Computed values

| compound | space group | case | theory | remark | result |
|---|---|---|---|---|---|
| intermetallic NbRh | P4/mmm | (101) surface | RPBE | on (101), next to Nb and Rh | RPBE activation energy for N2 dissociation from the gas phase 0.16 eV; dissociation barrier of adsorbed N2 (RPBE) 0.83 eV; N2 dissociation TS energy (RPBE) 0.16 eV; DFT-RPBE energy of side-by-side N2 dissociation products -2.39 eV |
| Ni7ZnP2 | I4/mmm | (116) surface | RPBE | on (116), next to Ni and Zn | RPBE activation energy for N2 dissociation from the gas phase 2.76 eV; dissociation barrier of adsorbed N2 (RPBE) 3.12 eV; N2 dissociation TS energy (RPBE) 2.76 eV; DFT-RPBE energy of side-by-side N2 dissociation products 2.57 eV |
| SrNi2Si (strontium nickel silicide) | Pmmn | (100) surface | RPBE | on (100), next to Ni, Si and Sr | RPBE activation energy for N2 dissociation from the gas phase 1.49 eV; DFT-RPBE energy of side-by-side N2 dissociation products -0.05 eV |
| tetragonal triiron boride | I-4 | (110) surface | RPBE | on (110), next to B and Fe | RPBE activation energy for N2 dissociation from the gas phase 1.46 eV; N2 dissociation TS energy (RPBE) 1.46 eV; DFT-RPBE energy of side-by-side N2 dissociation products -0.30 eV |
| TmRuP (thulium ruthenium phosphide) | P-62m | (11-21) surface | RPBE | on the TmP side of (11−21), next to Ru and Tm | RPBE activation energy for N2 dissociation from the gas phase 1.07 eV; dissociation barrier of adsorbed N2 (RPBE) 1.49 eV; N2 dissociation TS energy (RPBE) 1.067 eV; DFT-RPBE energy of side-by-side N2 dissociation products 0.68 eV |
| Mn3CoP4 (manganese cobalt phosphide) | Pm | (101) surface | RPBE | on the second side of (101), next to Mn and P | RPBE activation energy for N2 dissociation from the gas phase 2.32 eV; DFT-RPBE energy of side-by-side N2 dissociation products 1.81 eV; N2 dissociation TS energy (RPBE) 2.321 eV |
| K2MnAs2 (potassium manganese arsenide) | Ibam | (010) surface | RPBE | on (010), next to As, K and Mn | RPBE activation energy for N2 dissociation from the gas phase 3.49 eV; DFT-RPBE energy of side-by-side N2 dissociation products 1.52 eV |
| Ti2C | Fd-3m | (100) surface | RPBE | on (100) | RPBE activation energy for N2 dissociation from the gas phase 0.00 eV |